Task: estimate the DFT (LDA) result for Sb2Ga2PAs3 (Pm).
Answer: V/N 25.0 Å^3/atom